Calculated properties

| crystal | system | functional | remark | Co 2p3/2 CLS relative to the substrate component [eV] |
|---|---|---|---|---|
| clean Co(0001) | surface Co atom (bonded to 9 Co, and to C of the adsorbate; level with the adsorbate-free surface's top heavy atom) beside reacted thiophene (rearranged), coverage 1.19 × 10¹⁴ cm⁻² | PBEsol ΔSCF on r2SCAN+rVV10 geometries | its lab check passed, but had no case like this; other products may be lower; about the mean of a spin-split line | -0.04 |